formula; case; functional; remark; result
t-phase Hf0.5Zr0.5O2 (space group P42/nmc); epitaxially strained to the (111) plane of the polar phase at -1% biaxial strain, in its own lowest-energy orientation, single Hf16Zr16O64 SQS; r2SCAN+rVV10; not checked against measurements; mean optical permittivity 4.94
hydrogenated amorphous silicon carbonitride (a-SiCN:H, 39 at.% H, Si36N22C28H54 cell); reaction Si-N + H2 → Si-H + H-N of one molecule with one Si-N bond, for a single 1.79 Å bond selected for its low transition-state energy, attacked Si coordinated by 1 N and 3 C, leaving N by 3 Si at 106° and 115° to that bond; r2SCAN+rVV10; "not checked against measurements; the glass is a bond-switching model"; energy of the molecule beside the bond before it reacts (relative to the free gas and the empty glass) -0.10 eV